MgTlSbCl6 (P312) | DFT (PBEsol) | incompressibility 19 GPa
Ba3Fe2S6 (I4/mmm) | DFT (PBEsol) (remark: not the ground state) | incompressibility 52 GPa
Cu3ZnAl2 (P4/mmm) | DFT (PBEsol) | incompressibility 133 GPa
V2Ag2C (R-3m) | PET-OMat-S (machine-learned potential) | incompressibility 119 GPa
WMoSi (Pmmn) | DFT (PBEsol) | incompressibility 257 GPa
Ca2CN2O (R-3m) | MACE-MPA-0 (machine-learned potential) | incompressibility 72 GPa
SrGdO4 (Cm) | MACE-MPA-0 (machine-learned potential) | incompressibility 72 GPa
V2TaWGe8 (P-1) | PET-MAD-S 1.6 (machine-learned potential) | incompressibility 148 GPa
Tl4As3Bi (P-43m) | MACE-MPA-0 (machine-learned potential) | incompressibility 31 GPa
MgGa2S2Te2 (C2) | HSE06 hybrid DFT | incompressibility 35 GPa
SrOF (C2/m) | DFT (PBEsol) | incompressibility 77 GPa
Cd2Hg2ZnTe5 (Imm2) | PET-OMat-S (machine-learned potential) | incompressibility 34 GPa